{"compound": "cubic SnSiC₄N₈", "space_group": "P4̄3m", "method": "TM", "formation energy [eV per atom]": 0.12}
{"compound": "PdNi2", "space_group": "P-3m1", "method": "RPA@PBEsol", "remark": "doubtful: it includes the strain energy of another functional's geometry", "formation energy [eV per atom]": 0.02}
{"compound": "orthorhombic CsUAuTe₃", "space_group": "Cmcm", "method": "PBEsol", "formation energy [eV per atom]": -0.65}
{"compound": "BiSc5Se6Te3", "space_group": "P3m1", "method": "rev-vdW-DF2", "formation energy [eV per atom]": -1.30}
{"compound": "tetragonal InGa₂", "space_group": "I4/mmm", "method": "r²SCAN", "formation energy [eV per atom]": 0.12}
{"compound": "monoclinic MgLaCuAsP", "space_group": "Cm", "method": "PET-OMAD-S (machine-learned potential)", "formation energy [eV per atom]": -0.88}
{"compound": "orthorhombic Pd₂Sn", "space_group": "Cmc2₁", "method": "MACE-MPA-0 (machine-learned potential)", "formation energy [eV per atom]": -0.51}
{"compound": "rhombohedral HfTi₃C₂N₂", "space_group": "R3̄m", "method": "OFR2", "formation energy [eV per atom]": -1.51}
{"compound": "tetragonal Fe₂IrAl₃", "space_group": "P4/mmm", "method": "PET-OMat-S (machine-learned potential)", "formation energy [eV per atom]": -0.55}
{"compound": "tetragonal PdNiSn", "space_group": "P4/nmm", "method": "HSE06", "remark": "doubtful: it includes the strain energy of another functional's geometry", "formation energy [eV per atom]": -0.44}
{"compound": "Pd5ZnBi", "space_group": "P4/mmm", "method": "PBEsol", "formation energy [eV per atom]": -0.28}
{"compound": "monoclinic Ge₆SSe₄Te", "space_group": "Cm", "method": "PBEsol", "formation energy [eV per atom]": -0.22}